When the reaction CH3OH* → CH3O* + H* on Ir(111) precovered with 2.5 Me-amd per nm² (1.61 nm² cell, Me-amd: N,N'-dimethylacetamidinate) is calculated with harmonic transition-state theory on RPBE//rev-vdW-DF2, the log10 of the forward rate constant in s⁻¹ (200 °C) is 1.9, the log10 of the forward rate constant in s⁻¹ (300 °C) is 3.6, the log10 of the forward rate constant in s⁻¹ (400 °C) is 4.7 and the log10 of the backward rate constant in s⁻¹ (300 °C, per site at unit coverages) is 10.4.
We ran harmonic transition-state theory on optB88-vdW//rev-vdW-DF2 on N2O(ads) → N2(ads) + O(ads) on acetylacetonate-covered Ru(0001) (2.5 ligands/nm²) (1.59 nm² cell, acac: acetylacetonate) (remark: the same calculation in rev-vdW-DF2 missed its lab check on clean surfaces' barriers) and found that its log10 of the forward rate constant in s⁻¹ (200 °C) is 12.5, its log10 of the forward rate constant in s⁻¹ (300 °C) is 12.7, its log10 of the forward rate constant in s⁻¹ (400 °C) is 12.8, its log10 of the backward rate constant in s⁻¹ (300 °C, per site at unit coverages) is -11.8 and its log10 of the reaction probability per collision from the gas (300 °C, if the layer doesn't block it) is 0.0.
We ran harmonic transition-state theory on RPBE//rev-vdW-DF2 on the reaction Rh(EtCp)(cod)* → Rh(cyclo[C(CHCH3)CHCHCHCH])(cod)* + H* on Rh(211) precovered with 7.9 O per nm² (1.78 nm² cell, cod: 1,5-cyclooctadiene) (remark: the barrier may be too high, as the path starts above the reactants' lowest state; the surface itself rearranges; the layer rearranges into a higher form than its reference, and a lower one may exist; may be too fast, as any rise to the separated fragments isn't counted; the reactant is unbound in this method, so this means little) and found that its log10 of the forward rate constant in s⁻¹ (200 °C) is -3.4, its log10 of the forward rate constant in s⁻¹ (300 °C) is -0.5 and its log10 of the forward rate constant in s⁻¹ (400 °C) is 1.5.